Formula; Space group; Case; Method; Remark; Result
L12 Pt3Ag; Pm-3m; +1% uniaxial deformation along [110]; PBEsol; doubtful; near-Fermi-level density of states (DOS, window half-width ≈ 0.2 eV) 0.918 states/eV per atom
C1 Ge1 Hf1 Nb1; P-3m1; -1.2% biaxial strain parallel to (11-20); r2SCAN; -; "length of lattice vector a 3.248 Å; c-axis lattice parameter 12.85 Å; density 9.958 g/cm3; mean distance to the closest neighbouring atom 2.346 Å; minimum first-shell coordination distance d_min of Ge 2.724 Å; maximum first-shell bond length around germanium 2.794 Å"